DD-RSH-CAM gives the platinum interstitial (Ptᵢ) in bixbyite yttria (remark: a further charge may be stable; a lower state may be missing; this method missed its lab check) a highest stable charge of 4 e.
ωB97M-V/SMD//B3LYP-D4 with no outer waters gives the aqueous conversion of [CoCl(H2O)5]²⁺ (octahedral, singlet) to [CoCl(H2O)5]²⁺ (octahedral, quintet) (remark: not checked against measurements) a standard Gibbs energy change at 25 °C of 34.2 kJ/mol.
r2SCAN+rVV10 predicts that the band of the rock of CH3 bonded to C (mixed with the C-C stretch of CH3 bonded to C; the 3rd highest in wavenumber of 4 such; 6 modes per cell) at the reacting site after the step O-H* + Mo(NtBu)2(NMe2)2 → O-Mo(NtBu)2(NMe2)* + HNMe2 on alpha-cristobalite SiO₂ (101) surface carrying 4.9 × 10¹⁴ single silanols/cm² (computational cell 1.6 nm² in area) (remark: such values missed their lab check in r2SCAN+rVV10; the product may have lower forms) has a harmonic wavenumber of the band's lowest mode of 920 cm-1 and a harmonic wavenumber of the band's highest mode of 959 cm-1.
harmonic transition-state theory on rev-vdW-DF2 gives the reaction MoCp2* + H* → Mo(Cp)* + CpH* on Mo(110) (remark: this method missed its lab check on barriers; the saddle is only one stage's, and another may be higher; DFT didn't follow the whole path) a log10 of the forward rate constant in s⁻¹ (200 °C, per site at unit coverages) of -6.3, a log10 of the forward rate constant in s⁻¹ (300 °C, per site at unit coverages) of -2.9, a log10 of the forward rate constant in s⁻¹ (400 °C, per site at unit coverages) of -0.6 and a log10 of the backward rate constant in s⁻¹ (300 °C, per site at unit coverages) of 3.2.
r2SCAN gives molybdenum disilicide (I4/mmm) (C11b structure, uniaxial compression along [001], all other stress components relaxed) (remark: past the first instability in r2SCAN) a shortest Mo-Si distance (among the unstrained crystal's neighbours, at the highest stress) of 1.84 Å, a longest Mo-Si distance (among the unstrained crystal's neighbours, at the highest stress) of 2.67 Å, a shortest Si-Si distance (among the unstrained crystal's neighbours, at the highest stress) of 1.78 Å and a longest Si-Si distance (among the unstrained crystal's neighbours, at the highest stress) of 2.69 Å.
RPBE predicts that C at a vacancy trap site in iron (Im3̄m) (ferromagnetic state, C–Fe coordination number 5) (remark: rough, from a coarse k-mesh) has a relaxation volume of 1.9 Å³.
r2SCAN gives F on C's site next to P on Si's site in 4H-SiC (P63mc) (4H polytype, charge 0, C1 symmetry) a bond length F-Si (the shortest at the defect) of 1.610 Å, a mean distance from P to 3 C neighbours (for the defect's P) of 1.857 Å and a net spin moment of 0 μB.
PBE0-D3(BJ) gives the gas-phase reaction RuI3 + SiH4 → RuHI2 + SiH3I (remark: not checked against measurements) a reaction enthalpy at 298 K of -1.7 kJ/mol and a reaction entropy at 298 K and 1 bar of 18 J/(mol K).